Calculated properties

1. MoCrW2O12 (Cm, no. 8), 2D sheet, N = 2 layers: rVV10 (remark: doubtful) ionisation energy 7.42 eV
2. CoPdAs (Pnma), (100) surface, 13.0 Å film: PBEsol mean density of states in a window of roughly ±0.2 eV centred on EF 0.646 states/eV per atom
3. AgF2 (P2_1/c, no. 14), 2D sheet, 1L: PBE+D3(BJ) avg. NN distance rNN 2.099 Å, separation of the outermost nuclei along the surface normal 1.837 Å, unit-cell edge length b 5.983 Å
4. (100) ordered NbAs0.5P0.5 surface (Imm2, no. 44), d_slab = 10.0 Å: PET-OMAD-S (machine-learned potential) surface energy γ 2.49 J m-2
5. W, molybdenum on a lattice site, 1 of 32 replaced: r²SCAN mean density of states in a window of roughly ±0.4 eV centred on EF 0.415 states/eV per atom
6. (110) Ag2Sr surface (Imma, no. 74), d_slab = 4.1 Å: AM05 work function Φ 2.45 eV
7. (11-20) Si3C surface (R3m, no. 160), d_slab = 13.2 Å: PBEsol mean density of states in a window of roughly ±0.2 eV centred on EF 0.251 states/eV per atom
8. Ge23AsSi8 (P3m1): PBEsol length of lattice vector a 7.963 Å, unit-cell parameter c 12.93 Å
9. AgCu2Sn (Cmcm), (001) surface, 8.8 Å film: BLYP work function Φ 4.05 eV
10. CsRbSnCl6 (F-43m): PBE average electron effective mass 0.53 m_e
11. ordered WSe1.5Te0.5, 2D sheet: PBEsol average electron effective mass 0.49 m_e
12. SnNaP (P6_3mc, no. 186): PET-OMat-S (machine-learned potential) average volume per atom 26.2 Å³/atom